Simulation summary

Compound  Symmetry  Case  Theory  Remark  Result
trigonal TiCo6Si6  P-31m  Ga-for-Si substitution (site 1 of 3), site fraction 1/18  hybrid DFT (HSE06)  -  N(E) within ~0.4 eV of EF 0.233 states/eV per atom; maximum atom-resolved spin moment 0.708 Bohr magnetons
Ta4Nb3  R-3m  neutral Nb vacancy (next to 1 Nb and 7 Ta), 28-atom cell  DFT (PBEsol)  -  N(E) within ~0.4 eV of EF 1.247 states/eV per atom
cubic UNi4Zn  F-43m  Co-for-Ni substitution, site fraction 1/16  optPBE-vdW  -  N(E) within ~0.4 eV of EF 1.522 states/eV per atom
RuTlOCl4  -  2D sheet  DFT (r2SCAN)  -  N(E) within ~0.4 eV of EF 0.429 states/eV per atom
Fe3Co2Ni2  R3m  -  DFT (r2SCAN)  -  N(E) within ~0.4 eV of EF 0.895 states/eV per atom; spin polarization near the Fermi level -70.34 %; maximum atom-resolved spin moment 2.890 Bohr magnetons
tetragonal AgCu5P  P4/mmm  -  DFT (r2SCAN)  -  N(E) within ~0.4 eV of EF 0.321 states/eV per atom
tetragonal HfW3N2  P4mm  Bi-for-W substitution (site 3 of 3), Bi doping level: 16.7%  rMGGAC  -  N(E) within ~0.4 eV of EF 0.366 states/eV per atom
orthorhombic MnFe6CoB4  Cmm2  neutral Fe-site vacancy (next to 4 B, 10 Fe and 1 Mn), supercell of 36 atoms  DFT (r2SCAN)  -  N(E) within ~0.4 eV of EF 0.458 states/eV per atom; spin polarization near the Fermi level -31.12 %; total magnetic moment per cell 51.96 Bohr magnetons; maximum atom-resolved spin moment 3.102 Bohr magnetons
monoclinic Zr3GeSi  C2/m  neutral Zr-site vacancy (next to 4 Ge and 2 Si), supercell of 30 atoms  rev-vdW-DF2  -  N(E) within ~0.4 eV of EF 0.723 states/eV per atom
cubic Zr4Co7Ge6  Im-3m  Ni-for-Ge substitution, site fraction 1/12  hybrid DFT (HSE06)  -  N(E) within ~0.4 eV of EF 0.160 states/eV per atom
V2MoSi  P42/mmc  neutral Mo vacancy, 32-atom cell  DFT-LDA  doubtful: the average over energy may be far from the value at the Fermi level itself, and can even change the other way  N(E) within ~0.4 eV of EF 0.838 states/eV per atom
kagome KV3Sb5  -  Si-for-Sb substitution (3-fold site), site fraction 1/15  TM  -  N(E) within ~0.4 eV of EF 0.561 states/eV per atom